- Pt2Au [I4/mmm], (110) surface, 4.0 Å film: optB88-vdW (remark: doubtful: it includes the strain energy of another functional's geometry) E_surf 1.81 J m⁻²
- Na4TlI5 [Immm]: PET-MAD-S 1.6+D3(BJ) (machine-learned potential) polycrystalline shear modulus in the Voigt-Reuss-Hill approximation 9.35 GPa, modulus of elasticity (Hill average) 24.05 GPa, VRH Poisson's ratio 0.286, polycrystalline P-wave velocity 2.630 km/s, shear sound speed (polycrystalline) 1.440 km/s, Debye temperature ΘD from the average sound velocity 147.1 K
- MgAl2Se4 [P-42m]: HSE06 calculated largest gap near EF 3.071 eV, calculated energy gap between occupied and unoccupied states 3.071 eV
- Co2CuAl2 [I4/mmm], (110) slab, 6.0-Å-thick slab: vdW-DF2 (remark: doubtful: it includes the strain energy of another functional's geometry) E_surf 1.16 J m⁻²
- NiAs-type aluminum phosphide, boron substituting for aluminum (B_Al), 1 in every 18 substituted: r²SCAN substitutional energy 2.30 eV
- Ti2TaSiGe5 [C2]: WC (remark: doubtful: it includes the strain energy of another functional's geometry) formation energy from the elements -0.47 eV/atom
- CsY2TlSe4 [P-6m2], (11-20) slab, 8.3-Å-thick slab: r²SCAN calculated minimum direct band gap 2.456 eV
- Ca3Y [P4/nmm], (110) slab, 8.0-Å-thick slab: HSE06 (remark: doubtful: it includes the strain energy of another functional's geometry) E_surf 0.55 J m⁻²